We ran DFT-HSE06 on an O vacancy near the interface of amorphous SiO2 on amorphous InGaZnO4 (1.3 Å into the amorphous InGaZnO4 from interface 1, at a site bonded to 1 Ga + 2 In) (remark: one site in one model; one charge is only metastable; the glass itself may hold the carrier; not converged with the cell's size; a lower structure may be missing; this method missed its lab check) and found that its thermodynamic transition level ε(+2/0) relative to the valence band maximum of amorphous SiO2 is 3.17 eV and its (+2/0) charge transition level below the CBM of amorphous SiO2 is 4.30 eV.